DFT results

a Nb monomer at a close-packed step on Ir(100) was studied in transition-state theory on RPBE with r2SCAN+rVV10's prefactor (remark: the same calculation in r2SCAN+rVV10 missed its lab check on barriers), where its rate constant k(25 °C) per path for hops along the step's lower edge equals 0.0014 s⁻¹, its rate constant k(100 °C) per path for hops along the step's lower edge equals 1.9 s⁻¹, its rate constant k(250 °C) per path for hops along the step's lower edge equals 6700 s⁻¹ and its rate constant k(400 °C) per path for hops along the step's lower edge equals 620000 s⁻¹.

a single Ag adatom at a close-packed step of Al(100) was studied in transition-state theory on RPBE with r2SCAN+rVV10's prefactor (remark: the same calculation in r2SCAN+rVV10 missed its lab check on barriers), where its rate constant k(25 °C) per path for hops along the step's lower edge equals 1.1e+07 s⁻¹, its rate constant k(100 °C) per path for hops along the step's lower edge equals 1.4e+08 s⁻¹, its rate constant k(250 °C) per path for hops along the step's lower edge equals 2.4e+09 s⁻¹ and its rate constant k(400 °C) per path for hops along the step's lower edge equals 1.2e+10 s⁻¹.